{"formula": "SnCuPF", "sg": "P4/mmm, no. 123", "xc": "PBEsol", "density of states within about 0.2 eV of the Fermi level [states/eV per atom]": 0.131, "shear modulus (Hill average) [GPa]": 38.76, "Young's modulus (Hill average) [GPa]": 100.2, "elastic constant C11 [GPa]": 109.9, "elastic constant C12 [GPa]": 47.22, "elastic constant C13 [GPa]": 38.13}
{"formula": "ReB2-type ruthenium diboride", "xc": "r2SCAN", "density of states within about 0.2 eV of the Fermi level [states/eV per atom]": 0.317, "melting point [K]": 1840, "experimental value": "RuB2 (Pmmn): melting point 1600 °C (incongruent)"}
{"formula": "NaGaSeTe", "sg": "P63mc", "case": "on the lattice of InGaSeTe", "xc": "r2SCAN+D3(BJ)", "density of states within about 0.2 eV of the Fermi level [states/eV per atom]": 0.967}
{"formula": "1T-titanium(IV) telluride", "sg": "P3̄m1, no. 164", "xc": "LDA (VWN)", "density of states within about 0.2 eV of the Fermi level [states/eV per atom]": 0.488, "mean Fermi velocity [10⁵ m/s]": 4.536}
{"formula": "NbTi₃Si₂Ge₂", "sg": "Pmmm, no. 47", "case": "+0.75% strain applied along the [010] axis", "xc": "PBEsol", "remark": "doubtful: the k-mesh, or the interpolation on it, may be too coarse", "density of states within about 0.2 eV of the Fermi level [states/eV per atom]": 0.614}
{"formula": "LaPt₂Si₂", "sg": "I4/mmm, no. 139", "xc": "PBE", "density of states within about 0.2 eV of the Fermi level [states/eV per atom]": 0.601}
{"formula": "Mg₅LaY₄", "sg": "P4/mmm, no. 123", "case": "uniaxial strain ∥ [100]: -1.5%, transverse dimensions constant", "xc": "PBEsol", "density of states within about 0.2 eV of the Fermi level [states/eV per atom]": 1.201}
{"formula": "Mn₂FeNi₃", "sg": "Pmmm, no. 47", "case": "-3% strain applied along the [100] axis", "xc": "PBEsol", "density of states within about 0.2 eV of the Fermi level [states/eV per atom]": 1.252, "spin polarisation near the Fermi level [%]": 23.08, "largest spin moment on one atom [μB]": 2.285}
{"formula": "LiAlPI", "sg": "P63mc", "xc": "r2SCAN+rVV10", "remark": "doubtful", "density of states within about 0.2 eV of the Fermi level [states/eV per atom]": 0.076}
{"formula": "BaSnN₃", "sg": "Pm3̄m, no. 221", "case": "at p = 6 GPa", "xc": "PBE", "density of states within about 0.2 eV of the Fermi level [states/eV per atom]": 1.107}
{"formula": "Rh₅Ni₃", "sg": "Cmm2, no. 35", "case": "lattice fixed to that of Pt₅Ni₃", "xc": "PBE", "density of states within about 0.2 eV of the Fermi level [states/eV per atom]": 1.825, "spin polarisation near the Fermi level [%]": -7.41, "largest spin moment on one atom [μB]": 0.653}
{"formula": "Sn₄Si₃C", "sg": "P3m1, no. 156", "xc": "r2SCAN", "density of states within about 0.2 eV of the Fermi level [states/eV per atom]": 0.268}